Task: estimate the PBEsol+SOC result for PtCoSi in F-43m (lattice fixed to that of PtPdSi).
Answer: density of states within about 0.2 eV of the Fermi level 0.702 states/eV per atom and largest spin moment on one atom 0.001 μB

Task: estimate the LDA result for Zr2CO in R-3m (at 6 GPa).
Answer: density of states within about 0.2 eV of the Fermi level 0.287 states/eV per atom and mean Fermi velocity 7.077 10⁵ m/s

Q: What does r²SCAN+SOC give for Ga3InNAs3 in Pmm2?
A: The density of states within about 0.2 eV of the Fermi level is 0.019 states/eV per atom.

Task: estimate the HSE12s+SOC result for AlSc2Zr in P4/mmm (lattice fixed to that of MgSc2Zr).
Answer: density of states within about 0.2 eV of the Fermi level 0.738 states/eV per atom and mean Fermi velocity 3.000 10⁵ m/s